compound & symmetry & case & method & remark & result \\
\hline
Nb$_3$Te$_4$ & P6$_3$/m, no. 176 & calcium-for-niobium substitution, 1/12 substitution & r2SCAN & - & D(E) averaged from about 0.4 eV below to about 0.4 eV above E$_F$ 0.409 states/eV per atom \\
YZr$_2$Cu$_9$ & R-3m, no. 166 & neutral zirconium-on-copper antisite (site 1 of 3), 36 atoms per supercell & PBEsol & - & D(E) averaged from about 0.4 eV below to about 0.4 eV above E$_F$ 0.820 states/eV per atom \\
PbAgBi & Cmc2$_1$, no. 36 & - & r2SCAN & - & D(E) averaged from about 0.4 eV below to about 0.4 eV above E$_F$ 0.301 states/eV per atom \\
copper germanium sulphide (Cu$_2$GeS$_3$) & Imm2, no. 44 & - & MS-PBEl & - & D(E) averaged from about 0.4 eV below to about 0.4 eV above E$_F$ 0.111 states/eV per atom \\
NbCo$_4$Cu & F-43m, no. 216 & - & r2SCAN & - & D(E) averaged from about 0.4 eV below to about 0.4 eV above E$_F$ 0.967 states/eV per atom; degree of spin polarisation around E$_F$ -48.58 %; largest local magnetic moment (spin contribution) 1.684 Bohr magnetons \\
Ca$_4$PdIn & C2/c, no. 15 & - & r2SCAN+rVV10 & - & D(E) averaged from about 0.4 eV below to about 0.4 eV above E$_F$ 0.619 states/eV per atom \\
BaPtZn & P6$_3$/mmc, no. 194 & indium-for-zinc substitution, 1/12 substitution & PBEsol & - & D(E) averaged from about 0.4 eV below to about 0.4 eV above E$_F$ 0.469 states/eV per atom \\
Hf$_5$AlSn$_2$ & C2/c, no. 15 & neutral tin-on-aluminum antisite, 32 atoms per supercell & r2SCAN+SOC & - & D(E) averaged from about 0.4 eV below to about 0.4 eV above E$_F$ 0.731 states/eV per atom \\
HfTi$_2$V$_2$N$_5$ & I4/mmm, no. 139 & tungsten-for-hafnium substitution, 1/5 substitution & r2SCAN+SOC & doubtful: the cells may differ in a second way, such as a distortion that only some of them made, so their differences needn't come from the stated change & D(E) averaged from about 0.4 eV below to about 0.4 eV above E$_F$ 0.441 states/eV per atom \\
NbSn$_3$S$_7$Se & P3m1, no. 156 & - & TM & - & D(E) averaged from about 0.4 eV below to about 0.4 eV above E$_F$ 0.202 states/eV per atom \\
La$_2$ZnAs$_4$ & P-4m2, no. 115 & - & r2SCAN-L & - & D(E) averaged from about 0.4 eV below to about 0.4 eV above E$_F$ 0.264 states/eV per atom \\
Na$_2$AgPbCl$_6$ & R3, no. 146 & neutral silver-on-sodium antisite (site 2 of 2), 30 atoms per supercell & LDA & - & D(E) averaged from about 0.4 eV below to about 0.4 eV above E$_F$ 0.396 states/eV per atom \\
A15 V$_3$Au & - & antimony-for-gold substitution, doped with 25% antimony & optB88-vdW & - & D(E) averaged from about 0.4 eV below to about 0.4 eV above E$_F$ 1.241 states/eV per atom \\
Cu3Au-type PdCu$_3$ & - & lithium-for-copper substitution, doped with 16.7% lithium & HSE06 & - & D(E) averaged from about 0.4 eV below to about 0.4 eV above E$_F$ 0.223 states/eV per atom \\
L12 Ni$_3$Ge & - & - & PBEsol & - & D(E) averaged from about 0.4 eV below to about 0.4 eV above E$_F$ 0.685 states/eV per atom \\
Ba$_2$IrO$_4$ & I4/mmm, no. 139 & sulfur-for-oxygen substitution (next to 1 Ir), 1/20 substitution & r2SCAN & - & D(E) averaged from about 0.4 eV below to about 0.4 eV above E$_F$ 0.475 states/eV per atom \\
TaMoS3Se & P3m1 & Sb substituting for Se (next to 3 Ta), 1 in 6 & rVV10 & - & D(E) averaged from about 0.4 eV below to about 0.4 eV above E$_F$ 0.383 states/eV per atom \\
SnSi$_5$C$_4$Ge$_2$ & Pmm2, no. 25 & neutral silicon-site vacancy (site 5 of 5), 48 atoms per supercell & GFN1-xTB (tight binding) & - & D(E) averaged from about 0.4 eV below to about 0.4 eV above E$_F$ 0.068 states/eV per atom \\
V7Ru & Im-3m & neutral Ru vacancy, 32-atom cell & HISS & - & D(E) averaged from about 0.4 eV below to about 0.4 eV above E$_F$ 0.856 states/eV per atom \\
YPtP & P-6m2, no. 187 & hafnium-for-yttrium substitution, 1/12 substitution & r2SCAN+rVV10 & - & D(E) averaged from about 0.4 eV below to about 0.4 eV above E$_F$ 0.345 states/eV per atom \\
Y$_2$IrNi & Fm-3m, no. 225 & - & PBEsol & - & D(E) averaged from about 0.4 eV below to about 0.4 eV above E$_F$ 0.536 states/eV per atom \\
CaZr3N4 & P63/mmc & neutral N vacancy (next to 6 Zr), 48-atom cell & r2SCAN & - & D(E) averaged from about 0.4 eV below to about 0.4 eV above E$_F$ 0.253 states/eV per atom \\
CaNi$_4$Au$_8$ & C2/m, no. 12 & - & HLE17 & - & D(E) averaged from about 0.4 eV below to about 0.4 eV above E$_F$ 0.604 states/eV per atom \\
Sc$_4$MnCrCo$_6$ & C2/m, no. 12 & - & PBEsol & - & D(E) averaged from about 0.4 eV below to about 0.4 eV above E$_F$ 0.705 states/eV per atom; degree of spin polarisation around E$_F$ 48.21 %; largest local magnetic moment (spin contribution) 3.084 Bohr magnetons; mixing energy relative to Sc$_2$MnCo$_3$ and Sc$_2$CrCo$_3$ in the P-3m1 structure 1.002 meV per atom \\